First-principles data

DFT-r2SCAN gives amorphous alumina with an iridium metal gate (remark: a learned potential made the glass; this method failed a lab check: effective work function on HfO₂) a metal gate effective work function of 4.86 eV.
r2SCAN with hybrid band edges gives the amorphous hafnium silicate/gallium nitride insulator-semiconductor interface (remark: a learned potential made the glass; this method failed a lab check: barrier for electrons) an electron injection barrier of 2.92 eV.